DFT results

## Ni, neutral vacancy (V_{Ni}), 27-atom host supercell
r²SCAN results
mean density of states in a window of roughly ±0.4 eV centred on EF: 1.151 states/eV per atom
spin polarization near the Fermi level: -74.31 %
net spin magnetisation per cell: 18.96 μB
max. atomic spin moment ms: 0.784 μB

## Ti2Co2Cu2GaAl (space group P-4m2)
r²SCAN results
mean density of states in a window of roughly ±0.4 eV centred on EF: 0.736 states/eV per atom

## Mn5B3 (space group Fmmm), C substituting for B (10-fold site), 1 in 12
GGA-PBEsol results
mean density of states in a window of roughly ±0.4 eV centred on EF: 0.869 states/eV per atom
spin polarization near the Fermi level: 27.72 %
net spin magnetisation per cell: 25.85 μB
max. atomic spin moment ms: 1.347 μB

## B2 AlRu (space group Pm3̄m), Sb-on-Al substitution (Sb_{Al}), dopant: Sb, 6.25%
GGA-PBEsol results
mean density of states in a window of roughly ±0.4 eV centred on EF: 0.713 states/eV per atom

## PdAl3 (space group Pnma), Ga substituting for Al (9-fold site), 1 in 24
HSE results
mean density of states in a window of roughly ±0.4 eV centred on EF: 0.222 states/eV per atom

## gray antimony (Sb), substitutional Sc dopant (Sc_{Sb}), dopant: Sc, 3.12%
GGA-PBEsol results
mean density of states in a window of roughly ±0.4 eV centred on EF: 0.278 states/eV per atom

## CaFe₃O₄ (space group Pm3̄m)
AM05 results
mean density of states in a window of roughly ±0.4 eV centred on EF: 0.735 states/eV per atom
spin polarization near the Fermi level: -97.41 %
max. atomic spin moment ms: 3.454 μB

## Y8GaSe4S3 (space group R-3m), I substituting for Se (site 2 of 2), 25% I
HSE results
mean density of states in a window of roughly ±0.4 eV centred on EF: 0.275 states/eV per atom

## CoNb₃S₆ (space group P6₃22), Sn-on-Nb substitution (Sn_{Nb}) (site 1 of 2), sublattice concentration 1/12
GGA-PBEsol results
mean density of states in a window of roughly ±0.4 eV centred on EF: 0.531 states/eV per atom

## Hf2ZrRh (space group P4/mmm), neutral Zr interstitial, 32-atom cell
HSE results
mean density of states in a window of roughly ±0.4 eV centred on EF: 0.725 states/eV per atom

## FeO₃Zn (space group R3̄), Hg-on-Zn substitution (Hg_{Zn}), sublattice concentration 1/8
r²SCAN results
remark: doubtful: the cells may differ in a second way, such as a distortion that only some of them made, so their differences needn't come from the stated change
mean density of states in a window of roughly ±0.4 eV centred on EF: 0.250 states/eV per atom
spin polarization near the Fermi level: 6.35 %
max. atomic spin moment ms: 3.971 μB

## Y3Ag3Si2Ge (space group P-62m)
r²SCAN results
mean density of states in a window of roughly ±0.4 eV centred on EF: 0.160 states/eV per atom